First-principles data

Compound & Symmetry & System & Functional & Work function Φ [eV] \\
\hline
(103)-oriented Ta₂ZrC₂ surface & Immm & - & r²SCAN+rVV10 & 3.96 \\
Mg8Tl & I4/mmm & (411) surface & r2SCAN meta-GGA & 3.73 \\
(110)-oriented Ir₃Ge₇ surface & Im3̄m & - & r2SCAN meta-GGA & 4.46 \\
(311)-oriented NiPt₂Ge surface & Fmmm & without spin polarization & r2SCAN meta-GGA & 5.06 \\
Sc2Ni2Si & Immm & (114) surface, no spin & DFT (PBEsol) & 3.50 \\
(101̄3)-oriented InY₃ surface & P6₃/mmc & - & r2SCAN meta-GGA & 3.27 \\
(041)-oriented CoMn₂B₂ surface & Cmmm & - & r2SCAN meta-GGA & 4.53 \\
(103)-oriented Ni₃Fe₇ surface & P4/mmm & - & r2SCAN meta-GGA & 4.48 \\
(001)-oriented Ru₂SrB₂ surface & I4/mmm & - & r2SCAN meta-GGA & 1.81 \\
(210)-oriented PdNbSi surface & Pnma & - & r2SCAN meta-GGA & 4.66 \\
(012)-oriented Ti₃H₂ surface & Immm & - & r2SCAN meta-GGA & 4.00 \\
δ-AuSn & P63/mmc & (10-12) surface & r2SCAN meta-GGA & 4.65 \\
Tm3CdN & Pm-3m & (211) surface & r2SCAN meta-GGA & 3.18 \\
(0001)-oriented YSiI surface & P3̄m1 & - & r²SCAN+rVV10 & 4.20 \\
(101)-oriented alpha″-Fe₈N surface & - & - & r2SCAN meta-GGA & 5.02 \\
NiRh2 & Immm & (013) surface & r2SCAN meta-GGA & 5.00 \\
(150)-oriented Zn₅Y₂Si surface & Cmcm & - & r²SCAN+rVV10 & 4.09 \\
(110)-oriented CdRh₂Sc surface & Fm3̄m & - & r2SCAN meta-GGA & 4.22 \\
(130)-oriented IrCuO₄ surface & Cmmm & - & r2SCAN meta-GGA & 6.77 \\
(112̄0)-oriented Th₅CSb₃ surface & P6₃/mcm & - & r2SCAN meta-GGA & 3.65 \\
(311̄)-oriented IrMn₃Sc₂ surface & C2/m & - & r2SCAN meta-GGA & 3.72 \\
(301)-oriented Zn₄Fe₅ surface & I4/mmm & - & r2SCAN meta-GGA & 4.72 \\
(102)-oriented NiLaAsH surface & P4/nmm & without spin polarization & r2SCAN meta-GGA & 3.44 \\
LaCuSn & P63/mmc & (10-13) surface & r2SCAN meta-GGA & 3.08 \\